{"compound": "In5SbP2S3", "space_group": "Pmm2", "method": "sX-LDA", "remark": "doubtful: it includes the strain energy of another functional's geometry", "ΔH_mix relative to In5Sb3S3 (Pmm2) and In5P3S3 (Pmm2) [meV per atom]": 14.89}